Simulation summary

1. loss of one O atom from adsorbed RuO4 to the Al/Ru-terminated RuAl(110) surface, leaving RuO3* and O*: rev-vdW-DF2 (remark: this method missed its lab check; it probably has a faster way to split; further bonds break past the saddle) activation barrier from the adsorbed reactant 0.34 eV, energy of the transition state relative to the gas-phase reactant -6.02 eV